Hg2TeI (C2/c) was studied in r2SCAN+rVV10, where its net magnetic moment μ equals 0.0 μB/atom. Within r2SCAN+rVV10, FeCs4S5 (P-1) is found to have a net magnetic moment μ of 0.0 μB/atom.